DFT results

Formula & Space group & System & Functional & Remark & Result \\
\hline
the gas-phase ion-pair formation e⁻ + Ru(allyl)Br(CO)3 → Ru(allyl)(CO)3⁺ + Br⁻ + e⁻ & - & - & r²SCAN-D4//ωB97X-D3(BJ) & not checked against measurements & minimum energy thermochemically required for the reaction at 0 K 6.54 eV \\
monoclinic zirconium oxide & P2$_1$/c, monoclinic & Ge$_\text{Zr}$ & hybrid DFT (HSE06) & the carriers may be the host's own; a charge may not be stable; the host's gap may be too narrow & (+2/0) transition level above the valence band 1.03 eV; (+2/0) transition level below the conduction band 4.24 eV \\